cubic RbBr(110)/cubic Si(110), coincidence cell 3 by r2SCAN+rVV10 → separation work 0.318 J/m², minimum distance across the interface d_min 2.40 Å, interface dipole potential -2.33 eV